DFT results

HSE06 predicts that Ca4TeSeF4 in Cmmm (+1% biaxial strain in the (001) plane) has a calculated direct band gap of 3.195 eV, a ΔE vs. the undeformed cell of 1.186 meV/atom and a mean in-plane normal stress in the tension-positive convention of 1.004 GPa. PBEsol predicts that Ac4N2O3 in C2/m has a calculated direct band gap of 1.675 eV. PBEsol gives PbSn4Te5 in R-3m, No. 166 (remark: doubtful: the gap is so narrow that the bands may be crossed or inverted) a calculated direct band gap of 0.084 eV. DD-RSH-CAM+SOC predicts that hexagonal BaI2 has a calculated direct band gap of 4.421 eV. vdW-DF3-opt1 gives Pb7S2SeTe4 in R3m a calculated direct band gap of 0.493 eV. r2SCAN+rVV10 predicts that ZrTiSnS6 in P3m1, No. 156 has a calculated direct band gap of 0.781 eV. PBE0 predicts that PbHg3SeTe3 in R3m has a calculated direct band gap of 0.766 eV. N12-SX predicts that In4GaP5 in I-4 has a calculated direct band gap of 1.800 eV. Experiment gives Ga0.2In0.8P (alloy, F-43m) a band gap of 1.54 eV (single crystal, 300 K, direct, absorption). HISS+SOC gives CuHg2GaTeS3 in P1, No. 1 a calculated direct band gap of 1.289 eV. HSE06 predicts that MgZn2In2Se6 in P1, No. 1 (-2% isotropic strain within the (100) plane) has a calculated direct band gap of 1.909 eV, a ΔE vs. the undeformed cell of 4.618 meV/atom and a mean in-plane normal stress in the tension-positive convention of -1.406 GPa. r2SCAN gives KAlSeTe in I2_12_12_1, No. 24 ([010] axis strained uniaxially by +1.2%) a calculated direct band gap of 3.037 eV. r2SCAN+rVV10+SOC gives Pb2P2Te5 in P-3m1, No. 164 a calculated direct band gap of 0.271 eV.